DFT results

Task: estimate the HSE result for hexagonal BS (P6_3/mmc, no. 194) (remark: doubtful: it includes the strain energy of another functional's geometry).
Answer: ΔE relative to R-3m 1494 meV/atom

Task: estimate the LAK result for CuPt-ordered InGaSb2 (R3m).
Answer: ΔE relative to R-3m -366.9 meV/atom